First-principles data

PET-MAD-S 1.6 (machine-learned potential) predicts that tetragonal Al4Ir5RuMo2 (I4/mmm) (-0.8% uniaxial strain along [100]) has an elastic strain energy of 0.825 meV atom⁻¹ and an applied uniaxial stress (σ > 0 for tension) of -2.392 GPa.
DFT (PBEsol) gives trigonal GaCdInF6 (P312) (+3.6% biaxial strain in the (0001) plane, other dimensions held) an elastic strain energy of 16.21 meV atom⁻¹ and a mean in-plane normal stress in the tension-positive convention of 3.993 GPa.